{"formula": "non-crystalline InGaZnO4 formed by cooling at 3 kelvin per picosecond", "case": "O atom (bonded to 2 In and 1 Ga; 3.50 Å from the defect) at an O vacancy (charge +2; the missing O was bonded to 3 In; nearest metals In at 2.3 Å, In at 2.6 Å, In at 2.7 Å, Ga at 2.8 Å and Ga at 3.1 Å)", "xc": "HSE06 on r2SCAN geometries", "remark": "such values missed their lab check; a learned potential made the glass", "quadrupole coupling C_Q of ¹⁷O [MHz]": 4.97}